First-principles data

Q: What does harmonic transition-state theory on RPBE//rev-vdW-DF2 give for the transfer of one hydrogen atom from adsorbed Mo(NH2)(PF3)4 to the Mo/N-terminated β-Mo2N(001) surface to leave adsorbed Mo(NH)(PF3)4?
A: The base-10 logarithm of the forward reaction rate constant in s⁻¹ at 200 °C is 2.1, the base-10 logarithm of the forward reaction rate constant in s⁻¹ at 300 °C is 4.1 and the base-10 logarithm of the forward reaction rate constant in s⁻¹ at 400 °C is 5.5.

Task: estimate the r2SCAN + one-dimensional multiphonon theory with HSE06 coupling result for the Cl_O defect in C-type yttrium sesquioxide (total magnetic moment 0 μB for q = +1 and 1 μB for q = 0) (remark: from an extrapolated curve; near or past the s-wave limit, so it only shows fast capture; such values missed their lab check badly, and real capture can be far faster).
Answer: electron capture cross-section σ_n at room temperature via direct multiphonon emission, defect charge q = +1 before capture 8.6e-14 cm²